Computed values

With r2SCAN, we obtain for MgSiO3 (space group C2/m) an a of 12.54 Å, a unit-cell parameter b of 2.891 Å, a c-axis lattice parameter of 5.594 Å, a mass density of 3.342 g cm⁻³, an average distance from each atom to its closest neighbor of 1.695 Å and a β (conventional cell) of 100.4 °. Measurements on MgSiO3 (phase not stated) find a density of 3.192 g/cm³ (298 K). With r²SCAN+D3(BJ), we obtain for HfZr$_2$S$_2$Se$_2$Te$_2$ (space group Cm) ((001) biaxial strain, ε = +1.2%) an a of 15.09 Å, a unit-cell parameter b of 3.824 Å, a c-axis lattice parameter of 8.944 Å, a mass density of 5.641 g cm⁻³, an average distance from each atom to its closest neighbor of 2.657 Å and a smallest first-neighbour distance of sulfur of 2.495 Å.